First-principles data

crystal & space group & case & method & density of states N(E) averaged over approximately E$_{F}$ ± 0.4 eV [states/eV per atom] \\
\hline
Sc$_{7}$BCl$_{12}$ & R-3 & hafnium dopant on a scandium site (next to 6 Cl), 1-in-14 replacement & v2-sregTM & 0.375 \\